First-principles data

copper substituting for gallium together with added hydrogen near the amorphous SiO2/amorphous InGaZnO4 interface, 2.8 Å into the amorphous InGaZnO4 from interface 1; HSE06 (remark: one site in one model; the glass itself may hold the carrier; involves a charge at which the stack's own anions bond to each other; not checked against measurements); +2/0 CTL referenced to the VBM of amorphous InGaZnO4 0.98 eV